* tetragonal MoNiRhPt (I-4m2, no. 119): r2SCAN meta-GGA CIELAB lightness L* 85, colour parameter a* 0.00, b* -6, C* (CIELAB color) 6
* orthorhombic Ca2Ir5Ga4 (Fmmm, no. 69): r2SCAN meta-GGA CIELAB lightness L* 78, colour parameter a* 3, b* 5, C* (CIELAB color) 6
* tetragonal Cu3SbTe4 (I-42m, no. 121): r²SCAN+rVV10 CIELAB lightness L* 69, colour parameter a* 1, b* 4, C* (CIELAB color) 5
* ScRu3Ga2 (P-3m1): r2SCAN meta-GGA CIELAB lightness L* 70, colour parameter a* 5, b* -5, C* (CIELAB color) 7